First-principles data

formula & symmetry & system & method & strain perpendicular to the (0001) plane [%] \\
\hline
MgCdZn2S4 & R3m, No. 160 & -1.5% isotropic strain within the (0001) plane & r2SCAN meta-GGA & 1.129 \\
IrAg2CuAl4 & P3m1, No. 156 & +1.5% isotropic strain within the (0001) plane & r2SCAN meta-GGA & -1.105 \\
Hg3Mg5S7Se & P3m1 & +2% biaxial strain in the (0001) plane & r2SCAN meta-GGA & -1.857 \\
Ga8Se5S3 & P3m1, No. 156 & +2% isotropic strain within the (0001) plane & r2SCAN+D3(BJ) & -1.256 \\
corundum-type Mg4Ta2O9 & P-3c1 & -1.5% biaxial strain in the (0001) plane & HSE06 hybrid DFT & 0.915 \\
InGaP2 & P3m1, No. 156 & +0.75% isotropic strain within the (0001) plane & r2SCAN meta-GGA & -0.315 \\
Hg4Se3Te & R3m, No. 160 & -1% isotropic strain within the (0001) plane & r2SCAN meta-GGA & 0.887 \\
IrCo2 & P-3m1, No. 164 & +1.6% isotropic strain within the (0001) plane & DFT (PBEsol) & -0.797 \\